{"compound": "Ta₆Nb", "space_group": "C2/m, monoclinic", "system": "(100) face, 15.4 Å thick", "method": "HSE03", "density of states within about 0.2 eV of the Fermi level [states/eV per atom]": 1.099}